Calculated properties

Calculations on yttrium-substituted tetragonal HfO<sub>2</sub> (P42/nmc) with a cation doping level of 12.5%, a compensating vacancy concentration of 3.12% of O sites and sequential dopant filling of adjacent cation layers parallel to (010) of the ferroelectric phase (no applied stress or strain, modeled with a Hf<sub>28</sub>Y<sub>4</sub>O<sub>62</sub> cell) with r2SCAN+rVV10 (remark: the tetragonal cell is distorted, and is tetragonal only on average) yield an average Born effective charge of Y of 3.98 e, an average Born effective charge of Hf of 5.17 e and an average Born effective charge of O of -2.59 e.
Calculations on the (Si<sub>B</sub> + C<sub>N</sub>) complex in hexagonal BN (at the measured lattice, charge 0, atom: B with 2 N at 1.44 to 1.47 Å and 1 C at 1.47 Å, 1.5 Å from the defect) with r2SCAN ΔSCF (remark: such values missed their lab check, which had only other elements) yield a B 1s core-level binding energy shift from the defect-free crystal of -1.20 eV, a B 1s initial-state CLS vs. defect-free bulk of -0.95 eV and a screening contribution to the B 1s binding-energy shift with respect to the pristine crystal of -0.25 eV.
Calculations on the reaction Si-CH3 + H2S → Si-SH + CH4 of one molecule with one Si-CH3 bond in Si<sub>27</sub>C<sub>18</sub>O<sub>45</sub>H<sub>54</sub> model of porous organosilicate glass (SiCOH) with two methyls for every three silicon atoms (at one 1.84 Å bond picked as typical, with the attacked Si bonded to O at 1.62, O at 1.62, O at 1.64 and C at 1.84 Å, and the leaving C to H at 1.09, H at 1.09, H at 1.10 and Si at 1.84 Å at angles of 111°, 111° and 111° to the bond) with transition-state theory on r2SCAN+rVV10 (remark: not checked against measurements; the glass is a bond-switching model; may be several orders of magnitude too high; no tunnelling or back reaction) yield a log10 of the reaction rate constant k in s⁻¹ at 25 °C, starting from the molecular precursor state beside the bond of -31.0 and a log10 per-bond rate (s⁻¹, equilibrated with 1 bar of gas, 25 °C) of -32.7.
With TASK on r2SCAN+rVV10 geometries, we obtain for a tetragonal-phase (P4mm) BaTiO<sub>3</sub> (001) capacitor with a SrO-ended SrRuO<sub>3</sub>(001) lower electrode and a Pt(001) upper electrode, shorted (17-cation-plane film with TiO<sub>2</sub> terminations, cubic-perovskite SrRuO<sub>3</sub> and fcc Pt matched to the film in-plane lattice, sharp interfaces, single domain, P pointing toward the bottom interface) (remark: not checked against measurements; sensitive to spin; a band edge is near the Fermi level in r2SCAN+rVV10, so carriers may spill into the film) an electric field across the film thickness (negative when opposing the polarisation) of -0.7 MV/cm.
Calculations on near-interfacial O_i defect in an a-Al<sub>2</sub>O<sub>3</sub>/a-InGaZnO<sub>4</sub> stack (0.9 Å from interface 2 in a-Al<sub>2</sub>O<sub>3</sub>, bonded to 2 O for q = +2 and to 3 Al for q = -2, E<sub>F</sub> at the VBM of a-InGaZnO<sub>4</sub>, relative to O<sub>2</sub> molecules) with r²SCAN (remark: one site in one model; its depth differs with its charge; not checked against measurements) yield an E^f (q = +1) of 0.49 eV.
Calculations on a single Mo adatom on Al(111) with Cu in a quarter of its top layer with r2SCAN+rVV10 (remark: the adatom is metastable, as it's lower once it enters or rearranges the surface; the adatom is partly embedded, or the surface buckles under it; functionals disagree on its spin; the added element's arrangement is assumed) yield an energy change on exchange with a top-layer atom of -1.748 eV.
Calculations on a periodically ordered alloy containing 1 Cr_Ru per 16 Ru lattice sites in Ru (#194) (electrically neutral P-6m2 cell of Ru<sub>15</sub>Cr, tensile test along [0001], fully relaxed apart from the imposed strain) with r²SCAN yield a true tensile stress σ at ε = 1% of 5.29 GPa, a true tensile stress σ at ε = 2.5% of 12.7 GPa, a true tensile stress σ at ε = 5% of 23.6 GPa, a true tensile stress σ at ε = 7.5% of 32.4 GPa, a true tensile stress σ at ε = 10% of 36.8 GPa and a true tensile stress σ at ε = 12.5% of 37.0 GPa.
Calculations on the elementary step Ir(1,5-cyclooctadiene)(cyclopentadienyl)* + O* → Ir(cyclo[CH<sub>2</sub>CH<sub>2</sub>CHCHCH<sub>2</sub>CHCHCH])(cyclopentadienyl)* + OH* over Ir(100) (cod: 1,5-cyclooctadiene) with RPBE//rev-vdW-DF2 yield a transition-state energy relative to the separately adsorbed reactants of 1.38 eV.
With r2SCAN on PBEsol geometries, we obtain for randomly placed interstitial N atoms in Al3Ti (I4/mmm) (D022 structure, 6.2 per 100 lattice sites) a Fermi-level DOS per atom of 0.33 states/(eV atom).
With PBEsol on r2SCAN+rVV10 geometries, we obtain for a substrate-free ZrO<sub>2</sub> film 6 cation layers thick, cut parallel to the (001) plane of the antipolar Pbca crystal (indexing cell: 10.1 × 5.3 × 5.1 Å, surfaces: bare, defects per 53 Å² cell: 2 Gd_Zr and 1 V_O, dopant position: outermost cation layer) (remark: the same calculation in r2SCAN+rVV10 missed its lab check; includes a lasting rearrangement of the host; the doped film is only metastable with the dopants in the middle; includes a rearrangement of a face with the dopants in the middle) a dopant segregation energy ΔE<sub>seg</sub> from the slab centre (negative when favoured) of -0.537 eV per Gd.
With DD-PBE0 on HSE06 geometries, we obtain for the Pd<sub>In</sub> defect in bixbyite In<sub>2</sub>O<sub>3</sub> (#206) (charge 0, spin 1/2, on the In site with 6 O at a mean 2.18 Å, about Ci symmetry, nucleus: Pd with 6 O at 2.06 to 2.27 Å, part of the defect and with the most spin) a ∫(ρ↑ − ρ↓) dV over the atom's Voronoi cell of 0.641 electrons.
Calculations on InGaZnO<sub>4</sub>:Br (R3m, 6.25% substitution on the O site, [Br] = 3.1×10²¹ cm⁻³) (Ga/Zn layer-ordered crystal, charge-neutral dopants repeated periodically, Ga_1Zn_3-coordinated site of symmetry 3m, cell at the pristine-host r2SCAN lattice, spin-orbit omitted) with LAK on r2SCAN geometries (remark: not checked against measurements; the structure may be peculiar to so small a cell) yield an E<sub>F</sub> − E<sub>C</sub> (rigid-band approximation, undoped host at the same electron concentration) of 1.952 eV and a DOS(E<sub>F</sub>) of the pristine host under equivalent rigid-band electron doping of 3.4e+21 per eV per cm³.
Calculations on one impact of a neutral 25 eV Ar atom on β-Si<sub>3</sub>N<sub>4</sub> (0001) with 6.0 NH<sub>2</sub> and 6.0 NH per square nanometre, in which 6.0 NH<sub>2</sub> per square nanometre have been exchanged for Cl (incident at 0° to the surface normal, trajectory 0.08 Å from H (height 0.7 Å above the top) and 0.49 Å from N (depth 0.1 Å below the top), 0 K slab, snapshot at peak projectile force) with r²SCAN (remark: not checked against measurements; one trajectory, not a mean) yield a potential energy U, with U = 0 for the slab at rest and the projectile infinitely far away of 11.78 eV.
Calculations on the band of the Si-Cl stretch of Cl bonded to Si (one mode per cell) at the reacting site after the step O-SiMe3* + SiH2Cl2 → O-SiH2Cl* + SiMe3Cl (earlier: SiMe3(NMe2) binds at O-H and loses NMe2 as HNMe2) on alpha-cristobalite SiO<sub>2</sub> (101) surface carrying 4.9 × 10¹⁴ single silanols/cm² (cell covering 1.6 square nanometres) with GGA-PBEsol (remark: such values missed their lab check in r2SCAN+rVV10; the product may have lower forms) yield a harmonic wavenumber of 512 1/cm.
With TASK, we obtain for interstitial O near the interface of amorphous HfO2 on amorphous InGaZn4O7 (0.5 Å into the amorphous InGaZn4O7 from interface 1, bonded to 2 O at charge +2, bonded to 2 Hf + 1 Zn at charge -2) (remark: one site in one model; the defect moves or rebonds away from this site; its depth differs with its charge; the same calculation in HSE06 missed its lab check) an effective U for charge state +1 of -0.79 eV and an effective U for charge state 0 of 1.22 eV.
Calculations on polar orthorhombic ZrO<sub>2</sub> (space group 29) with cation-site Nd at 6.25% and compensating O vacancies on 1.56% of the O sublattice (film orientation (001), biaxial strain -2%, one Zr<sub>30</sub>Nd<sub>2</sub>O<sub>63</sub> SQS, switching path: uniform, polar ↔ spacer layer swap) with r²SCAN (remark: not checked against measurements) yield a polarization switching barrier of 39.0 meV per formula unit, an energy difference between the reversed and initial states at fixed dopant positions of 29.9 meV per formula unit and a P<sub>s</sub> along c (ΔP/2) of 50.6 μC cm⁻².
With r²SCAN, we obtain for Nb on Zn's site in zinc-blende ZnSe (F-43m) (remark: the spin is unsure) a local magnetic moment on the Nb atom in charge state 0, within its PAW sphere of 1.90 μB.
With HSE, we obtain for C on Ge's site next to a vacancy of Ge in diamond-cubic Ge (Fd-3m) (at the measured lattice, charge -1, spin 1/2, about Cs symmetry, nucleus: Ge with 1 C at 1.99 Å and 3 Ge at 2.48 to 2.51 Å, 1.99 Å from the atom with the most spin, mean of 3 alike) (remark: sensitive to the k-mesh; the isotropic part lacks core polarization) a ⁷³Ge isotropic HF parameter a of 12.6 MHz and an anisotropic ⁷³Ge hyperfine coupling constant b (A∥ = a + 2b) of -0.51 MHz.
With LDA on r2SCAN+rVV10 geometries, we obtain for an isolated slab with 6 metal-atom layers built from bulk ferroelectric Pca21 HfO<sub>2</sub> in the (100) orientation (polar axis along c, 1 H<sub>2</sub>O adsorbed on each surface per 25 Å² cell) (remark: the same calculation in r2SCAN+rVV10 missed its lab check; the bare film is only metastable) an adsorption energy per H<sub>2</sub>O relative to the bare film (negative if favorable) of -2.524 eV.
With transition-state theory on rev-vdW-DF2//r2SCAN+rVV10, we obtain for the reaction SiH2Cl* → SiH2* + Cl* (decomposition of an adsorbed fragment; the group's Cl moves to a surface Si atom that is three or more bonds from its site, and its Si atom bonds to a surface Si atom that is two bonds from its site) at the two atoms of one dimer (Si-SiH2Cl and Si-Cl) on otherwise clean Si(001)-2×1 with an in-plane strain of +3.0% (cell cross-section 2.51 nm² parallel to the surface) (remark: r2SCAN+rVV10 missed its lab check on barriers; a bare dimer is flat rather than buckled in some state; on this stretched face a flat dimer may be lower; the path was followed in a higher electronic state; the reference surface relaxed to a lower form) a log10(k/s⁻¹) at 400 °C of 7.0, a log10(k/s⁻¹) at 600 °C of 8.2, a log10(k/s⁻¹) at 800 °C of 8.9 and a log10(k/s⁻¹) at 1000 °C of 9.4.
With r2SCAN+rVV10, we obtain for one H2O molecule in non-crystalline GeS<sub>2</sub> (remark: not checked against measurements; a learned potential made the glass; in some cells a lower path may be missing, or what the saddle joins is unconfirmed, or the barrier is only a lower bound for its path, or one of the path's saddles is unconfirmed, so the barrier may be too low, or the top is approximate, as no saddle converged) a median activation energy of permeability for 5 model cells (peak of the lowest-barrier path across the glass, gas-phase reference) of -0.09 eV, a ZPE-corrected E<sub>a</sub> for permeation (energy maximum on the lowest-barrier route through the amorphous solid, relative to the free gaseous permeant, median of 5 cells) of -0.02 eV, an activation energy for diffusion, from the most stable site to the top of the easiest path through the glass (median of 5 cells) of 0.54 eV and an E<sub>diff</sub> incl. ZPE (top of easiest path through the glass vs. lowest site, median of 5 cells) of 0.52 eV.
With DD-r2SCAN, we obtain for the Vac<sub>As</sub> defect in cubic AlAs (spin magnetic moments of 0 and 1 μB in charge states +1 and 0, respectively) (remark: one charge is never the lowest (negative U); such values missed their lab check) a reorganization energy in charge state +1, from the optimized geometry of charge state 0 of 0.60 eV, a HR factor, q = +1, starting at the q = 0 geometry of 39, an effective vibrational quantum ħΩ at charge +1 along the generalized coordinate Q between charge states +1 and 0 of 15 meV, a reorganization energy in charge state 0, from the optimized geometry of charge state +1 of 0.48 eV, a HR factor, q = 0, starting at the q = +1 geometry of 31 and an effective vibrational quantum ħΩ at charge 0 along the generalized coordinate Q between charge states +1 and 0 of 15 meV.
Calculations on CH<sub>2</sub>N(ads) → CH<sub>2</sub>(ads) + N(ads) on Al/Cu-terminated η2-CuAl(001) in the b < c < a axis setting with optB88-vdW//rev-vdW-DF2 (remark: the same calculation in rev-vdW-DF2 missed its lab check; a structure isn't fully relaxed) yield a transition-state energy relative to the adsorbed reactant of 1.84 eV.
With r²SCAN, we obtain for Se on P's site in zinc-blende InP (F-43m) (in its lowest form at each charge) an isotropic elastic dipole in charge state +1 with the Fermi level at the VBM (positive for lattice expansion) of 3.8 eV.
With r2SCAN ΔSCF on HSE06 geometries, we obtain for an O atom (bonded to 2 Si at 1.71 to 1.76 Å and 1 Zr at 2.17 Å; 1.5 Å from the defect's centre; 0.7 Å into the amorphous SiO2 from the interface) at an O vacancy (charge +2; 0.3 Å into the amorphous ZrO2 from the interface) in a stack of ZrO<sub>2</sub> on SiO<sub>2</sub> (both amorphous) (remark: atoms' shifts narrowly missed their lab check; one small model of the interface; includes a wider rearrangement of the stack; atoms move off their sites) an O 1s binding energy shift with respect to the same atom without the defect of 3.34 eV.
With HSE, we obtain for the O interstitial near the SiO<sub>2</sub>/4H-SiC(1-100) interface (interface 2, 4.7 Å into a-SiO<sub>2</sub>, charge 0: bonded to 1 O + 1 Si, charge -2: bonded to 2 Si) (remark: one site in one model; this method missed its lab check; includes rebonding) a configuration coordinate displacement ΔQ for the 0/-1 transition of 14.5 amu^½ Å.
Calculations on the (P<sub>Si</sub> + B<sub>Si</sub>) complex in orthorhombic Si<sub>2</sub>N<sub>2</sub>O (#36) (spin-1/2 center with charge +1 and roughly C1 symmetry) with r2SCAN on HSE06 geometries (remark: not fully relaxed) yield a total boron spin population of -0.01 electrons, a total nitrogen spin population of 0.91 electrons, a total oxygen spin population of 0.12 electrons, a total phosphorus spin population of 0.00 electrons and a total silicon spin population of -0.01 electrons.
Calculations on Si–N bond cleavage by HF<sub>2</sub>⁻ at SiF<sub>2</sub>-NH in the SiF<sub>2</sub>NH(SiH<sub>2</sub>NH)<sub>3</sub> ring (silicon nitride cluster model) in aqueous solution (3 additional explicit H₂O, etchant at 1 mol L⁻¹, associative reaction path) with ωB97M-V/C-PCM//B3LYP-D4 (remark: this method missed its lab check; ωB97M-V's Si-N barriers are far below those from measured etch rates) yield a largest free energy barrier at 25 °C measured from the reactants or any preceding minimum of 38.9 kJ mol⁻¹ and a log10 k (Eyring, per bond, k in s⁻¹, 25 °C, 1 M etchant) of 6.0.
With r2SCAN+rVV10, we obtain for Ba on As's site in As2Se3 (C2/m) (on the 4i site with 6 Se neighbours at a mean 2.68 Å) a Bader charge of the Ba atom in charge state +1 of 1.43 e and a Bader charge of the Ba atom in charge state -1 of 1.38 e.
With GGA-PBEsol, we obtain for an α-In<sub>2</sub>Se<sub>3</sub>-type monolayer of GaInSe<sub>3</sub> (Se-Ga-Se-In-Se from the bottom) (reversed state with the fourfold cation uppermost, in-plane lattice held at the polar value, polar state having the fourfold cation beneath) (remark: not checked against measurements) an E<sub>v</sub> vs. top-surface vacuum level of -5.196 eV and a conduction-band minimum (CBM) measured from the upper-surface vacuum level of -4.130 eV.
With DD-RSH-CAM, we obtain for La on Zn's site in Zn4SeS3 (P-43m) (an ordered alloy) (remark: a charge may not be stable; the carriers may be the host's own; a further charge may be stable; this method missed its lab check) a most positive stable charge of 1 e.
With PBEsol on HSE06 geometries, we obtain for the Zn<sub>Ge</sub> defect in tetragonal GeO<sub>2</sub> (charge 0, spin 1, about Cs symmetry, nucleus: O with 3 Ge at 1.89 to 1.90 Å, 2.63 Å from the atom with the most spin, mean of 2 alike) (remark: another electronic state than HSE06's) an isotropic hyperfine interaction with the oxygen-17 nucleus of 0.23 MHz, an A<sub>dip</sub>(¹⁷O) (A∥ = A<sub>iso</sub> + 2A_dip) of -3.07 MHz, an oxygen-17 quadrupole coupling constant (QCC) of 6.98 MHz and a ∫(ρ↑ − ρ↓) dV over the atom's Voronoi cell of 0.035 electrons.